{"formula": "L10 PtMn", "case": "+0.75% biaxial strain in the (110) plane", "xc": "PBEsol+SOC", "near-Fermi-level density of states (DOS, window half-width ≈ 0.4 eV) [states/eV per atom]": 0.585, "maximum local spin moment [Bohr magnetons]": 3.635, "max. abs. orbital moment on a single atom [Bohr magnetons]": 0.036, "experimental value": "unstrained PtMn (tetragonal, P4/mmm): ordered moment 4.3 μB (for Mn, 290 K)"}
{"formula": "Y6Zn3Al2Ga", "sg": "No. 71", "xc": "r²SCAN", "near-Fermi-level density of states (DOS, window half-width ≈ 0.4 eV) [states/eV per atom]": 0.557, "frequency of the highest optical mode at Γ in the computed cell [cm⁻¹]": 258.6, "ΔH_mix relative to Y2ZnAl (Fm-3m) and Y2ZnGa (Fm-3m) [meV/atom]": -1.654}
{"formula": "CaNi2Sn2O7", "sg": "No. 139", "xc": "GGA-PBEsol", "remark": "not the ground state", "near-Fermi-level density of states (DOS, window half-width ≈ 0.4 eV) [states/eV per atom]": 0.157, "spin polarization near the Fermi level [%]": -23.11, "isotropic shear modulus μ (Hill approximation) [GPa]": 58.44, "Young's modulus (Voigt–Reuss–Hill average) [GPa]": 155.8, "C11 [GPa]": 279.9, "C12 [GPa]": 131.0}
{"formula": "BaAg2Sn2", "sg": "Fmmm", "xc": "HSE", "near-Fermi-level density of states (DOS, window half-width ≈ 0.4 eV) [states/eV per atom]": 0.334}